First-principles data

When VSe2 (space group P-3m1) is calculated with PBE+D3(BJ) (remark: doubtful), the average Fermi velocity is 3.379 10⁵ m/s.